Simulation summary

## WSi$_{2}$ (tungsten disilicide) in Pnma, orthorhombic, ε$_{biax}$ = -0.8% in the (001) plane
PBEsol results
calculated band-gap energy: 0.00 eV
measured: WSi2 (hexagonal, P6222): band gap = 0.4 eV (film, resistivity vs temperature)

## Ag₂HgGeO₄ in Ama2, orthorhombic
vdW-DF-cx results
calculated band-gap energy: 0.00 eV

## F$_{3}$HLi$_{4}$ in Pm-3m, cubic
B1WC results
calculated band-gap energy: 8.40 eV

## FeINaO$_{6}$ in P312, trigonal, pressurized to 5 GPa
PBEsol results
calculated band-gap energy: 0.00 eV

## Nd2AlNO3 in I4mm
HSE06 results
calculated band-gap energy: 2.11 eV

## wurtzite zinc sulfide, +2.4% [1-100]/[11-20] shear strain
r2SCAN results
calculated band-gap energy: 2.73 eV
measured: unstrained ZnS (2H, P63mc): band gap = 3.91 eV (2 K, gap at Gamma)

## MgTe$_{3}$Zn$_{2}$ in Cm, monoclinic
DD-RSH-CAM results
calculated band-gap energy: 2.50 eV

## Cd$_{2}$HfN$_{4}$Zr in P2/m, monoclinic, in the Mg$_{2}$HfZrN$_{4}$ lattice
HSE06 results
calculated band-gap energy: 2.86 eV

## Al$_{2}$PSb in Pmc2$_{1}$, orthorhombic
HSE06 results
calculated band-gap energy: 1.45 eV

## hexagonal tungsten carbide in P-6m2, hexagonal
MN15-L results
calculated band-gap energy: 0.00 eV
measured: band gap = 0 eV (a metal, no gap)

## Sr2CdSeO6 in Fm-3m
HSE06 results
calculated band-gap energy: 2.27 eV

## CuV$_{2}$O$_{6}$ (copper metavanadate) in P-1, triclinic, +1% [001] uniaxial strain
HISS results
calculated band-gap energy: 4.40 eV

## Re$_{3}$Si in Fm-3m, cubic
HSEsol results
calculated band-gap energy: 0.00 eV

## BaRh$_{3}$Zn$_{2}$ in P6/mmm, hexagonal, ε$_{biax}$ = -3.6% in the (0001) plane
HSE06 results
calculated band-gap energy: 0.00 eV

## S (sulfur) in C2/c, monoclinic, pressurized to 1.5 GPa
r²SCAN+D3(BJ) results
calculated band-gap energy: 1.58 eV
measured: S (Fddd) at ambient pressure: band gap = 2.5 eV

## CuNi$_{2}$Se$_{6}$ in C2/m, monoclinic
HSE12 results
calculated band-gap energy: 0.00 eV